## clean TiN(100), surface Ti atom (bonded to 5 N, and to P of the adsorbate; 0.1 Å below the adsorbate-free surface's top heavy atom) beside intact adsorbed PH3, surface concentration Γ = 0.86 nm⁻²
r2SCAN ΔSCF on r2SCAN+rVV10 geometries results
remark: its lab check passed, but had no case like this
core-level Ti 2p3/2 binding-energy shift (relative to the substrate's own line): 0.01 eV
initial-state part of the Ti 2p3/2 shift (relative to the substrate's own line): 0.05 eV
final-state (screening) part of the Ti 2p3/2 shift (relative to the substrate's own line): -0.04 eV

## clean C54-TiSi2(001) slab, surface Ti atom (bonded to 2 H and 8 Si, and to Si of the adsorbate; 0.1 Å above the adsorbate-free surface's top heavy atom) beside reacted trisilylamine (split into H8NSi3 (on Si and Ti) and H (on Si and Ti)), surface concentration Γ = 0.64 nm⁻²
RPBE ΔSCF on r2SCAN+rVV10 geometries results
remark: its lab check passed, but had no case like this; the thin slab distorts; the surface is metastable, as it has a lower form; other products may be lower
core-level Ti 2p3/2 binding-energy shift (relative to the substrate's own line): 0.61 eV